DFT results

Compound & Symmetry & Case & experiment & Functional & Remark & Result \\
\hline
monoclinic VMoNi$_{4}$ & C2/m, monoclinic & (100)-oriented surface, slab thickness = 6.3 Å & - & DFT (PBE) & - & surface energy 2.24 J/m2 \\
tetragonal Sr$_{2}$MgWO$_{6}$ & - & (100)-oriented surface, slab thickness = 5.6 Å & - & SevenNet-l3i5 (machine-learned potential) & - & surface energy 1.03 J/m2 \\
rock-salt NbC & Fm$\bar{3}$m, cubic & (001)-oriented surface, slab thickness = 11.2 Å & NbC (Fm-3m): work function 4.02 eV (298 K) & DFT (PBEsol) & - & work function 3.77 eV \\
tetragonal C & I4$_{1}$/amd, tetragonal & neutral point defect H$_{\mathrm{i}}$, (001)-oriented, in-plane biaxial strain of -1%, supercell size 32 atoms & undoped C (diamond, Fd-3m): band gap 5.45 eV (298 K) & DFT (PBEsol) & - & computed largest gap near E$_{F}$ 1.643 eV; computed occupied-unoccupied gap 0.000 eV \\
B12P6As3BiSb2 & Pm & neutral As-on-B antisite (site 9 of 9), 24-atom cell & - & rSCAN & - & computed occupied-unoccupied gap 0.000 eV \\
monoclinic CdZn$_{2}$O$_{3}$ & Cm, monoclinic & - & - & DFT (PBEsol) & - & unit-cell edge length a 12.16 Å; cell length b 3.330 Å; c 8.062 Å \\
rhombohedral MgScAlO$_{4}$ & R3m, rhombohedral & point defect Pb$_{\mathrm{Al}}$, 1-in-4 replacement & - & r2SCAN meta-GGA & doubtful & total spin magnetic moment of the cell 0.125 Bohr magnetons; highest spin magnetic moment among all atomic sites 0.021 Bohr magnetons \\
CdPb3S2Se2 & I4/mmm & - & - & r2SCAN meta-GGA & - & E$_{form}$ -0.64 eV atom⁻¹ \\
Co4HfZrSi4 & C2/m & - & - & DFT (PBEsol) & - & shortest interatomic contact 2.220 Å \\
α-W & - & (111)-oriented surface, slab thickness = 5.5 Å & - & DFT (PBE) & - & density of states within about 0.2 eV of the Fermi energy 0.807 states/eV per atom \\
TaNb3P4 & C2 & - & - & r2SCAN meta-GGA & - & unit-cell edge length a 4.715 Å; cell length b 11.42 Å; c 4.717 Å \\
rhombohedral In$_{2}$S$_{3}$ & R$\bar{3}$c, rhombohedral & - & In2S3 (I41/amd): formation enthalpy -85 kcal/mol (298 K) & PET-OMAD-S+D3(BJ) (machine-learned potential) & - & E$_{form}$ -0.69 eV atom⁻¹ \\
hexagonal BaSn$_{3}$ & P6$_{3}$/mmc, hexagonal & (0001)-oriented surface, slab thickness = 10.8 Å & - & r2SCAN meta-GGA & doubtful: it includes the strain energy of another functional's geometry & surface energy 0.31 J/m2 \\
WSSe & R3m & sheet, 4 layers & - & PBE+D3(BJ) & doubtful & E$_{vac}$ − E$_{VBM}$ 5.60 eV \\
orthorhombic In$_{2}$GaAs$_{3}$ & Imm2, orthorhombic & (100)-oriented surface, slab thickness = 4.2 Å & - & PBE+D3 & - & computed electronic band gap 1.54 eV \\
monoclinic ordered Sn$_{0.75}$Si$_{0.25}$S$_{2}$ & C2, monoclinic & - & - & PET-OMat-S (machine-learned potential) & - & arithmetic mean of the Voigt and Reuss shear moduli 11.58 GPa; VRH Young's modulus 27.11 GPa; highest Gamma-point phonon wavenumber of the calculated cell 536.4 cm⁻¹; isotropic Poisson ratio (VRH) 0.171; polycrystalline longitudinal sound velocity 3.040 km/s; polycrystalline transverse sound velocity 1.915 km/s \\
cubic Ni$_{2}$ZnCu & Fm$\bar{3}$m, cubic & (110)-oriented surface, slab thickness = 4.0 Å & - & DFT (PBEsol) & doubtful & density of states within about 0.2 eV of the Fermi energy 0.919 states/eV per atom \\
trigonal ordered In$_{0.5}$Ga$_{0.375}$Al$_{0.125}$N & P3m1, trigonal & neutral point defect In$_{\mathrm{i}}$, 48-atom host supercell & - & DFT (PBEsol) & doubtful: the cell, or its vacuum, may be too small for this result & computed occupied-unoccupied gap 0.000 eV \\
B1 CdO & - & neutral point defect v$_{\mathrm{Cd}}$, O-rich environment, 32 atoms per supercell & - & DFT (PBE) & - & formation energy 1.66 eV \\
MgCdZn2O4 & Cm & - & - & DFT (PBE) & - & frequency of the lowest Γ-point optical mode (negative values denote imaginary frequencies) 67.84 cm⁻¹ \\
rhombohedral FePdSi$_{4}$ & R$\bar{3}$m, rhombohedral & - & - & DFT (PBEsol) & - & density of states within about 0.4 eV of the Fermi energy 0.403 states/eV per atom \\
rhombohedral PbSnSe$_{2}$ & R$\bar{3}$m, rhombohedral & point defect Sb$_{\mathrm{Sn}}$, 1-in-7 replacement & - & BLYP & doubtful: it includes the strain energy of another functional's geometry & substitution energy E$_{sub}$ 0.69 eV \\
scheelite-type YVO$_{4}$ & I4$_{1}$/a, tetragonal & (001)-oriented surface, slab thickness = 8.5 Å & bulk YVO4 (I41/amd): band gap 3.7 eV (host lattice of activated phosphor) & DFT (PBE) & - & computed E$_{g}$^dir 2.659 eV \\
rock-salt HfC & - & - & formation enthalpy -230.1 kJ/mol (298 K) & r2SCAN+SOC & - & E$_{form}$ -1.14 eV atom⁻¹ \\